Calculated properties

- V3Nb3Ge2Si [P-62m], spins ferromagnetic: DFT (PBEsol) near-Fermi-level density of states (DOS, window half-width ≈ 0.4 eV) 0.819 states/eV per atom, DOS spin polarization near EF -11.14 %, largest atomic spin magnetic moment 0.776 Bohr magnetons
- MoSi7C8 [P3m1, trigonal]: HSE06 hybrid DFT near-Fermi-level density of states (DOS, window half-width ≈ 0.4 eV) 0.077 states/eV per atom